DFT results

Crystal & Space group & Method & Calculated band gap [eV] \\
\hline
Mg2In2SeS4 & P-3m1 & HSE06 with spin-orbit coupling & 1.20 \\